| compound | symmetry | functional | 300 K resistivity of 8-nm-wide square nanowires calculated with the r²SCAN functional [μΩ-cm] |
|---|---|---|---|
| InO₈Rb₂Sn₃ | R-3m | r2SCAN | 70.4 |
| BaLuTe₂ | R-3m | r2SCAN | 52.0 |
| LiNi₂Sn | Fm-3m | r2SCAN | 21.4 |
| B₄Hf₄Sn₃ | R3m | r2SCAN | 21.3 |
| BBe₃Nb₂ | P-6m2 | r2SCAN | 23.6 |
| AuBiMg | F-43m | r2SCAN | 45.7 |
| LaP₂Ru₂ | I4/mmm | r2SCAN | 32.0 |
| BiHf | P4/nmm | r2SCAN | 40.0 |
| HPdSr | P4/mmm | r2SCAN | 11.4 |
| Ag₃RuSc₂ | P4/mmm | r2SCAN | 13.4 |
| InPd₃ | P4/mmm | r2SCAN | 30.2 |
| AlCu₂Ti | Fm-3m | r2SCAN | 25.0 |
| Ag₂Sc | I4/mmm | r2SCAN | 22.8 |
| Si₃Zr₂ | Pmmn | r2SCAN | 34.5 |
| InLi₂Sn₄ | P4/mbm | r2SCAN | 21.5 |
| fluorite-type PtGa2 | Fm-3m | r2SCAN | 21.1 |
| NiCuSn2 | P63/mmc | r2SCAN | 19.2 |
| LuPtSn | F-43m | r2SCAN | 50.2 |
| Th2BiSb | P4/mmm | r2SCAN | 38.2 |
| AgGeMg | P4/nmm | r2SCAN | 26.7 |
| AsLuSTh | R3m | r2SCAN | 57.3 |
| Ni₂Sc₂Sn | Immm | r2SCAN | 32.8 |
| ThGaAl | P-6m2 | r2SCAN | 87.7 |
| Li₂MgPt₄Zn | P4/mmm | r2SCAN | 15.2 |
| CHf₂N | R-3m | r2SCAN | 24.6 |
| LiMg₂Ni₂Sb₂ | R3m | r2SCAN | 28.1 |
| TeTh | Pm-3m | r2SCAN | 16.0 |
| As₂CTa₃ | P6₃/mmc | r2SCAN | 49.0 |
| Cu₄Sr₃ | R-3m | r2SCAN | 23.3 |
| Na₂Sr₃ | P6₃/mmc | r2SCAN | 48.2 |
| beta-brass (CuZn) | Pm-3m | r2SCAN | 11.3 |
| YNi2P2 | I4/mmm | r2SCAN | 26.3 |